{"compound": "amorphous InGaZnO4", "system": "O atom (bonded to 2 Ga and 1 Zn; 3.89 Å from the defect) at interstitial H (charge -1; as H on metal; nearest metals Zn at 1.6 Å, Zn at 1.7 Å, Zn at 3.0 Å, Ga at 3.1 Å and Zn at 3.2 Å)", "method": "r2SCAN", "remark": "not checked against measurements; a learned potential made the glass; usually not the lowest form at this charge; without the cell's charged background, about 0.2 eV higher per unit of positive charge; with the core hole its sign may differ", "initial-state O 1s binding energy relative to the average for oxygen in the defect-free film [eV]": 0.17, "O 1s BE shift (initial state only, same atom, defective minus pristine) [eV]": 0.07}